| compound | symmetry | system | functional | remark | result |
|---|---|---|---|---|---|
| an extra Fe atom in amorphous Al2O3 | - | mean over cells' lowest sites | r2SCAN+rVV10 on r2SCAN geometries | not checked against measurements; a learned potential made the glass | (2+/3+) thermodynamic transition level above the valence band edge 0.73 eV; (+/2+) thermodynamic transition level above the valence band edge 3.00 eV; (0/+) thermodynamic transition level above the valence band edge 3.67 eV; (-/0) thermodynamic transition level above the valence band edge 3.74 eV |
| InGaZnO4 (indium gallium zinc oxide) | P2/m | N_O–V_Zn complex, cation-ordered structure, O site coordinated by 2 Ga + 2 Zn, average distance 1.99 Å, total magnetic moment 1 μB for q = +2 and 2 μB for q = +1, metastable configuration for q = +2 | HISS | the same atoms are lower as another defect; such values missed their lab check | vertical optical emission energy, conduction band to defect, charge +2 before capture 0.24 eV; optical ionization energy (vertical) for hole detrapping from charge +2 3.80 eV |
| amorphous HfO2 surface at a coverage of 6.7 OH per nm² | - | Cl atom (bonded to Si; accepting an H bond from O; one of 2 alike) of intact adsorbed Si2Cl6, adsorbed at an areal density of 0.84/nm² | r2SCAN ΔSCF on r2SCAN+rVV10 geometries | not checked against measurements; one small patch, and a learned potential made the glass; at best metastable, as a reacted form is lower | ΔBE(Cl 2p3/2) vs. Cl bonded to Si in Si2Cl6(g) -3.79 eV; Cl 2p3/2 CLS in the initial-state approximation, relative to Cl bonded to Si in isolated Si2Cl6 molecules -2.47 eV; screening contribution to the Cl 2p3/2 binding energy shift with respect to Cl bound to Si in gaseous Si2Cl6 -1.32 eV |
| WO2Cl2 adsorbed on the Cl-precovered (8.0 nm⁻²), Si-terminated (112) surface of tetragonal WSi2 | - | lateral cell area: 1.24 nm² | r2SCAN+rVV10//rev-vdW-DF2 | the same calculation in rev-vdW-DF2 missed its lab check on clean surfaces; the surface itself rearranges; the layer rearranges into a higher form than its reference, and a lower one may exist; an adsorbed state may be short-lived; it may split as it lands; the layer has a lower arrangement that the search missed; may include a further rebuilding of the surface | adsorption energy penalty vs. the clean surface (positive = weaker binding) 2.16 eV |